{"compound": "moncheite (PtTe2)", "system": "neutral Pt(i) defect, calculated in a cell of 27 atoms", "method": "DFT (LDA)", "D(E) averaged from about 0.4 eV below to about 0.4 eV above E_F [states/eV per atom]": 0.436}
{"compound": "rhombohedral Ti2Hf2CN3", "space_group": "R3m", "system": "Zr(Hf) defect (next to 6 N), x_Zr = 12.5%", "method": "DFT-PBEsol", "D(E) averaged from about 0.4 eV below to about 0.4 eV above E_F [states/eV per atom]": 0.337}
{"compound": "NbWSe4", "space_group": "P-6m2", "system": "Sb substituting for W, 1 in 4", "method": "GFN1-xTB (tight binding)", "remark": "doubtful: it relaxed to a cell whose proportions differ from the given one's by over 8%", "D(E) averaged from about 0.4 eV below to about 0.4 eV above E_F [states/eV per atom]": 0.715}
{"compound": "trigonal NbZrS3Te", "space_group": "P3m1", "system": "Al(Zr) defect, substituted fraction x = 1/4", "method": "rev-vdW-DF2", "D(E) averaged from about 0.4 eV below to about 0.4 eV above E_F [states/eV per atom]": 0.475}
{"compound": "Mo3GeSi5", "space_group": "Fmm2", "system": "neutral Si vacancy (next to 3 Ge, 5 Mo and 2 Si), 27-atom cell", "method": "DFT-r2SCAN", "D(E) averaged from about 0.4 eV below to about 0.4 eV above E_F [states/eV per atom]": 0.383}
{"compound": "trigonal TaTiN2", "space_group": "P-3m1", "system": "neutral Ti(Ta) defect, calculated in a cell of 36 atoms", "method": "DFT (LDA)", "D(E) averaged from about 0.4 eV below to about 0.4 eV above E_F [states/eV per atom]": 0.545}
{"compound": "monoclinic ordered PdSe1.5S0.5", "space_group": "P2_1", "system": "Bi(Se) defect (site 3 of 3), x_Bi = 8.33%", "method": "DFT-r2SCAN", "D(E) averaged from about 0.4 eV below to about 0.4 eV above E_F [states/eV per atom]": 0.543}
{"compound": "hexagonal ordered TaAs0.5P0.5", "space_group": "P-6m2", "method": "r2SCAN+SOC", "D(E) averaged from about 0.4 eV below to about 0.4 eV above E_F [states/eV per atom]": 0.146}
{"compound": "tetragonal Co6TaTi", "space_group": "P4/mmm", "method": "vdW-DF-cx", "D(E) averaged from about 0.4 eV below to about 0.4 eV above E_F [states/eV per atom]": 1.165}
{"compound": "TaWS2Se2", "space_group": "P3m1", "system": "neutral Ta-on-W antisite, 24-atom cell", "method": "LAK", "D(E) averaged from about 0.4 eV below to about 0.4 eV above E_F [states/eV per atom]": 0.436}
{"compound": "Ba2YCu3O8", "space_group": "P4/mmm", "method": "DFT-r2SCAN", "D(E) averaged from about 0.4 eV below to about 0.4 eV above E_F [states/eV per atom]": 0.420}
{"compound": "monoclinic NbTaC", "space_group": "P2/m", "method": "DFT-PBE", "D(E) averaged from about 0.4 eV below to about 0.4 eV above E_F [states/eV per atom]": 0.378}
{"compound": "triclinic CrVTi4C4", "space_group": "P-1", "method": "WC", "D(E) averaged from about 0.4 eV below to about 0.4 eV above E_F [states/eV per atom]": 0.543}
{"compound": "orthorhombic NbTa2VO8", "space_group": "Cmm2", "system": "neutral Nb(Ta) defect (site 1 of 2), calculated in a cell of 24 atoms", "method": "DFT-r2SCAN", "D(E) averaged from about 0.4 eV below to about 0.4 eV above E_F [states/eV per atom]": 0.324, "spin polarization near the Fermi level [%]": 41.12, "total spin moment m_s of the cell [Bohr magnetons]": 6.645, "maximum site-projected spin moment [Bohr magnetons]": 2.233}
{"compound": "rhombohedral NiCo2Rh3", "space_group": "R32", "method": "rSCAN", "D(E) averaged from about 0.4 eV below to about 0.4 eV above E_F [states/eV per atom]": 0.924, "spin polarization near the Fermi level [%]": -47.47, "maximum site-projected spin moment [Bohr magnetons]": 2.106}
{"compound": "trigonal Zr2HfN3", "space_group": "P-3m1", "method": "RPBE", "D(E) averaged from about 0.4 eV below to about 0.4 eV above E_F [states/eV per atom]": 0.332}
{"compound": "Cu2Mg Laves phase", "system": "neutral Vac(Cu) defect, calculated in a cell of 24 atoms", "method": "PBE+D3(BJ)", "D(E) averaged from about 0.4 eV below to about 0.4 eV above E_F [states/eV per atom]": 0.363}
{"compound": "Si5C", "space_group": "Imm2", "system": "B substituting for C, 20% B", "method": "SCAN", "D(E) averaged from about 0.4 eV below to about 0.4 eV above E_F [states/eV per atom]": 0.073}
{"compound": "monoclinic Al2AsI", "space_group": "Cm", "method": "rVV10", "D(E) averaged from about 0.4 eV below to about 0.4 eV above E_F [states/eV per atom]": 0.149}
{"compound": "trigonal Al2Ti4CN", "space_group": "P-3m1", "system": "neutral Vac(Ti) defect (next to 3 N), calculated in a cell of 32 atoms", "method": "DFT-PBE", "D(E) averaged from about 0.4 eV below to about 0.4 eV above E_F [states/eV per atom]": 0.436}
{"compound": "tetragonal Al2CuAg", "space_group": "P4mm", "system": "Li(Ag) defect, x_Li = 25%", "method": "DFT (LDA)", "D(E) averaged from about 0.4 eV below to about 0.4 eV above E_F [states/eV per atom]": 0.343}
{"compound": "trigonal AlIr", "space_group": "P3m1", "system": "-3% biaxial strain in the (0001) plane", "method": "DFT-PBE", "D(E) averaged from about 0.4 eV below to about 0.4 eV above E_F [states/eV per atom]": 0.543}
{"compound": "cubic ordered Mg0.5Cd0.5Ag", "space_group": "Fm-3m", "system": "neutral Mg(Cd) defect, calculated in a cell of 32 atoms", "method": "DFT-PBE", "D(E) averaged from about 0.4 eV below to about 0.4 eV above E_F [states/eV per atom]": 0.279}
{"compound": "rhombohedral ordered In0.5Ga0.5As0.75Sb0.25", "space_group": "R3m", "system": "Sn(Ga) defect (next to 3 As and 1 Sb), x_Sn = 25%", "method": "DFT-PBE", "D(E) averaged from about 0.4 eV below to about 0.4 eV above E_F [states/eV per atom]": 0.142}
{"compound": "tetragonal Fe2B", "space_group": "I4/mcm", "system": "neutral B vacancy, 24-atom cell", "method": "DFT-r2SCAN", "D(E) averaged from about 0.4 eV below to about 0.4 eV above E_F [states/eV per atom]": 0.564, "spin polarization near the Fermi level [%]": -44.82, "total spin moment m_s of the cell [Bohr magnetons]": 38.13, "maximum site-projected spin moment [Bohr magnetons]": 2.611}
{"compound": "trigonal ordered NbS1.5Se0.5", "space_group": "P3m1", "system": "Ta(Nb) defect (site 4 of 4), x_Ta = 8.33%", "method": "r2SCAN+D3(BJ)-ATM", "remark": "doubtful", "D(E) averaged from about 0.4 eV below to about 0.4 eV above E_F [states/eV per atom]": 0.659}
{"compound": "orthorhombic PbAu2P2", "space_group": "Cmcm", "method": "LAK", "D(E) averaged from about 0.4 eV below to about 0.4 eV above E_F [states/eV per atom]": 0.308}
{"compound": "hexagonal AlTi2N", "space_group": "P6_3/mmc", "system": "Zn(Al) defect, x_Zn = 25%", "method": "DFT-PBEsol", "D(E) averaged from about 0.4 eV below to about 0.4 eV above E_F [states/eV per atom]": 0.446}
{"compound": "Fe2CoNiAl4", "space_group": "P4/mmm", "method": "DFT-r2SCAN", "D(E) averaged from about 0.4 eV below to about 0.4 eV above E_F [states/eV per atom]": 0.359, "alloy formation enthalpy from the Fm-3m parent compounds FeNiAl2 and FeCoAl2 [meV atom⁻¹]": -15.44}
{"compound": "orthorhombic B4N3As", "space_group": "Pmm2", "method": "GFN1-xTB (tight binding)", "D(E) averaged from about 0.4 eV below to about 0.4 eV above E_F [states/eV per atom]": 0.000}
{"compound": "6R-CaSi2", "space_group": "R-3m", "method": "RPBE", "D(E) averaged from about 0.4 eV below to about 0.4 eV above E_F [states/eV per atom]": 0.178}
{"compound": "tetragonal ReWO6", "space_group": "P4/mmm", "system": "Cl(O) defect (next to 2 Re), substituted fraction x = 1/24", "method": "DFT-PBE", "D(E) averaged from about 0.4 eV below to about 0.4 eV above E_F [states/eV per atom]": 0.221}